Computed values

1. Mg2HfGa5 (C2/m), Sn substituting for Ga (next to 8 Ga and 4 Hf), 1 in 20: r2SCAN+SOC near-Fermi-level density of states (DOS, window half-width ≈ 0.4 eV) 0.351 states/eV per atom
2. Co<sub>3</sub>NiGe<sub>8</sub> (C2), neutral V<sub>Ge</sub> (site 2 of 4), 36-atom simulation cell: HSEsol near-Fermi-level density of states (DOS, window half-width ≈ 0.4 eV) 0.291 states/eV per atom